DFT results

We ran DFT (r2SCAN) on calcite-type FeBO₃ (R-3c) and found that its shear modulus G is 102 GPa and its E is 260 GPa. As measured, FeBO3 (R-3c) has a shear modulus of 115.1 GPa (trigonal, 298 K, Hill average of single-crystal stiffnesses, Brillouin scattering).
We ran r2SCAN+rVV10 on Sn₃PO₄Br₃ (R3) and found that its heat of formation is -1.52 eV per atom.